First-principles data

Within DFT (r2SCAN), a K<sub>i</sub><sup>×</sup> center in monoclinic Rb<sub>2</sub>KYF<sub>6</sub> (40-atom cell) (remark: doubtful) is found to have a net spin moment of the cell of 0.442 μB and a largest spin moment on one atom of 0.033 μB.
Within DFT (PBEsol), a Ta<sub>Zn</sub> center in hexagonal ZnTe [P6<sub>3</sub>mc, hexagonal] (1 in 18) (remark: doubtful: the moment doesn't fit the electron count, so bands are partly filled on this k-mesh) is found to have a net spin moment of the cell of 2.75 μB and a largest spin moment on one atom of 1.437 μB.
Within DFT (r2SCAN), a V<sub>P</sub><sup>×</sup> center (next to 3 Al and 1 In) in In<sub>2</sub>AlP<sub>3</sub> [P2<sub>1</sub>, monoclinic] (24-atom cell) (remark: doubtful) is found to have a net spin moment of the cell of 0.440 μB and a largest spin moment on one atom of 0.045 μB.
A Bi<sub>Cd</sub> center (site 1 of 2) in MgCd<sub>3</sub>Te<sub>4</sub> [Amm2, orthorhombic] (16.7% Bi) was studied in DFT (r2SCAN), where its net spin moment of the cell equals 0.938 μB and its largest spin moment on one atom equals 0.356 μB.